## Pca2₁ HfO2 with 3.12% Sr on cation sites, compensated by vacancies on 1.56% of O sites, (001) film at -1% biaxial strain, one quasi-random Hf31SrO63 cell
r2SCAN+rVV10 results
density: 10.454 g/cm³
effective polar phonon frequency: 316 cm-1